compound	symmetry	system	functional	remark	theoretical band gap Eg [eV]	experimental value
Hf4Zr2CN5	C2/m	(010) surface, 14.5 Å film	HSE	-	0.00	-
RbSb	P212121	(001) surface, 19.1 Å film	sX-LDA	-	0.86	bulk RbSb (P212121): band gap 0.88 eV
ZnCdSn2O6	R3	-	DFT-LDA	-	1.01	-
Ba2CaB2S6	C2/m	(100) surface, 14.9 Å film	MS2	-	2.43	-
Mn9Si2Ge	No. 164	-	GGA-PBEsol	-	0.00	-
intermetallic Au6Cu5In	-	thin (001)-oriented layer, approximately 13 Å thick, {110} in cubic notation	r²SCAN	-	0.00	-
Al2InNP2(1 0 0)	No. 119	3.7 Å slab	HISS	-	1.99	-
intermetallic PtAgBi2	No. 164	-	HSE	-	0.00	-
MgTe (magnesium telluride)	No. 166	atomically thin sheet, 1 ML	HSE06+D3	-	3.75	bulk MgTe (phase not stated): band gap 3.49 eV
intermetallic Sc4PdIn3	-	thin (110)-oriented layer, thickness ≈ 9 Å, indices referred to the ordered cell, Al substituted for the outermost In	HSE12s	-	0.00	-
intermetallic PtCu2Al2(11-20)	No. 156	8.1 Å slab	HISS+SOC	-	0.00	-
intermetallic Ir4Ni5(1 1 0)	No. 139	22.0 Å slab	vdW-DF2	-	0.00	-
Ba2CaFeSe6 (barium calcium iron selenide)	No. 12	-	PBEsol+DMFT	-	0.32	-
La2Y3GaSe4 (lanthanum yttrium gallium selenide)	No. 8	-	N12	-	0.00	-
YGe (yttrium germanide)	No. 62	(1 0 0)-oriented surface, 11.8 Å slab	optB86b-vdW	-	0.00	bulk YGe (Cmcm): band gap 0 eV (metallic, no gap)
RbKNaSb (rubidium potassium sodium antimonide)	No. 164	(10-10)-oriented surface, 14.6 Å slab	HSE	doubtful: the gap is so narrow that the bands may be crossed or inverted	0.07	-